Computed values

Q: What does PBE0-D3(BJ) on a saddle from the learned potential OrbMol-v2 give for the gas-phase ligand exchange Ir(hfac)(CO)2 + Si2H6 → IrH(CO)2 + CF3C(O)CHC(CF3)OSiH2SiH3 (hfac: hexafluoroacetylacetonate) (remark: not checked against measurements; DFT didn't confirm this saddle)?
A: The transition-state electronic energy relative to the separated reactants (singlet path, step 2 of 2) is 96.7 kJ/mol.

Task: estimate the rev-vdW-DF2 on r²SCAN+rVV10 geometries result for one Cl2 molecule in borophosphosilicate glass (BPSG) with 3 B and 2 P atoms per 14 Si atoms (Si28B6P4O75 cell) (at one cell's bottleneck, in a ring of 8 Si, 1 B, 2 P and 11 O atoms, centred 1.82 Å from the nearest atom of the undisturbed glass, closest contact Cl to O 2.68 Å) (remark: not checked against measurements; the glass is a bond-switching model).
Answer: barrier to permeation (highest point of the easiest path through the glass, relative to the free gas) 1.09 eV and barrier to diffusion (highest point of the easiest path through the glass, relative to the lowest site) 1.49 eV

Task: estimate the r²SCAN+rVV10 on rescaled PBEsol geometries result for the [1-10] step on the (110) surface of tungsten disilicide (C11b structure, unreconstructed, one-layer-high step edge) (remark: not checked against measurements; not converged with the slab's thickness or the k-mesh; the unreconstructed terrace may be unstable against steps; not resolved from the numerical error).
Answer: step-step repulsion coefficient A (in an energy per length of A/w² for terraces of width w) -461 meV Å

Q: What does r²SCAN+rVV10 give for SnS2 (P-3m1) (1T polytype, in tension along [2-1-10], other stresses relaxed)?
A: The stiffness of the softest long-wavelength acoustic wave (at 15% tensile strain) is 8.0 GPa.

Q: What does PBEsol on HSE06 geometries give for a fluorine-for-oxygen substitution complexed with a nitrogen-for-oxygen substitution (F_O–N_O) in rock-salt magnesia (charge +1, spin 1/2, about C2 symmetry, nucleus: F with 6 Mg at 2.17 to 2.25 Å, part of the defect, 2.98 Å from the atom with the most spin) (remark: in a test radical the isotropic part was over 25% off the all-electron value)?
A: The isotropic ¹⁹F hyperfine coupling a is -15.0 MHz and the axial ¹⁹F hyperfine coupling b (A∥ = a + 2b) is 0.82 MHz.

Task: estimate the PBEsol on HSE06 geometries result for a niobium-for-zirconium substitution complexed with an oxygen vacancy (Nb_Zr–V_O) in monoclinic zirconium dioxide (charge -2, spin 1/2, on the O site with 4 Zr at a mean 2.21 Å, about C1 symmetry, nucleus: Nb with 6 O at 2.07 to 2.36 Å, part of the defect and with the most spin) (remark: transition-metal guests' couplings missed their lab check; much of the isotropic part may be the PAW potential's error; the PAW potential put a test molecule's isotropic part far off; the orbital term is left out, and may be large).
Answer: isotropic ⁹³Nb hyperfine coupling a -80.0 MHz

Q: What does PBE0-D3(BJ) on r²SCAN+rVV10 geometries give for one CH4 molecule in non-crystalline GeS2 (most stable site in a single supercell, center 3.81 Å from the nearest unperturbed host atom, shortest guest–host distance d(H–S) = 3.12 Å) (remark: not checked against measurements; a learned potential made the glass)?
A: The solution energy (from the free gas, negative if bound) is -0.36 eV.

Q: What does ωB97M-V/SMD//B3LYP-D4 give for acid-mediated (H3O⁺) hydrolytic scission of the Si–O bond in aqueous SiF3-OTi(OH)3 (a molecular model of titanium silicate) (plus 3 explicit H2O, etchant conc. 1 M, proceeding associatively) (remark: this method missed its lab check; includes the metal's uptake of water; the metal may hold too few waters; forms with a further bridge, which can be much lower, were left out)?
A: The Gibbs energy of the reactant complex relative to the separated reactants (25 °C) is -6.5 kJ/mol, the Gibbs energy of the first transition state relative to the separated reactants (Si-O forms, 25 °C) is 15.0 kJ/mol, the Gibbs energy of the first intermediate relative to the separated reactants (adduct, 25 °C) is 8.7 kJ/mol, the Gibbs energy of the second transition state relative to the separated reactants (H transfer, 25 °C) is 16.0 kJ/mol, the Gibbs energy of the second intermediate relative to the separated reactants (adduct, 25 °C) is 6.1 kJ/mol and the Gibbs energy of the third transition state relative to the separated reactants (Si-O breaks, 25 °C) is 30.3 kJ/mol.